Crystal, Space group, Theory, Remark, Result
orthorhombic GeH₃Cl, Cmc2₁, r2SCAN+D3(BJ), -, average volume per atom 15.9 Å³ per atom
cubic Be₄SeO₃, P4̄3m, DFT-LDA, doubtful, ⟨ε∞⟩ 4.207; mean long-wavelength refractive index 2.051